First-principles data

Task: estimate the DFT-r2SCAN result for Mg2InN in P63/mmc.
Answer: incompressibility 66 GPa